{"formula": "Hf4N", "sg": "Pm-3m, no. 221", "xc": "revTPSS", "V/N [Å³ per atom]": 18}
{"formula": "KCuS", "sg": "Cmcm", "xc": "PBEsol", "V/N [Å³ per atom]": 21}
{"formula": "Bi2SrLi4", "sg": "R-3m, no. 166", "xc": "PBEsol", "hole conductivity effective mass (directional harmonic mean) [m0]": 0.170, "arithmetic mean of the Voigt and Reuss shear moduli [GPa]": 23.68, "modulus of elasticity (Hill average) [GPa]": 55.75, "c11 [GPa]": 71.11, "c12 [GPa]": 11.77}
{"formula": "ZrMoN", "sg": "P4/nmm", "xc": "BLYP", "formation energy per atom [eV per atom]": -1.1}
{"formula": "Ta4CN3", "sg": "Pmm2, no. 25", "xc": "MACE-MPA-0 (machine-learned potential)", "bulk modulus B [GPa]": 366}
{"formula": "NOBrF4", "sg": "I4cm, no. 108", "case": "pressurized to 3 GPa", "xc": "HSE06+D3", "remark": "without LO-TO splitting", "highest optical phonon frequency at Γ [cm^-1]": 2470}
{"formula": "Cd5Sr", "sg": "P6/mmm, no. 191", "xc": "LDA", "formation energy per atom [eV per atom]": -0.2}
{"formula": "AlZr4N3", "sg": "Pm-3m, no. 221", "xc": "HSE06", "theoretical energy band gap [eV]": 0.0}
{"formula": "N2O", "sg": "Pnma, no. 62", "xc": "PET-OMAD-S+D3(BJ) (machine-learned potential)", "remark": "without LO-TO splitting", "highest optical phonon frequency at Γ [cm^-1]": 2336}
{"formula": "SnSi3Ge6", "sg": "Cm, no. 8", "xc": "SCAN", "remark": "doubtful: it includes the strain energy of another functional's geometry", "ΔE_mix vs. Imm2 SnGe9 and Imm2 SnSi9 [meV atom⁻¹]": 24.39}
{"formula": "AlGa3InN5", "sg": "Imm2, no. 44", "xc": "PET-OMat-S (machine-learned potential)", "V/N [Å³ per atom]": 12}
{"formula": "SnRu3CaGe", "sg": "P-6m2, no. 187", "xc": "PBEsol+SOC", "magnetic moment per atom [μB per atom]": 0.1}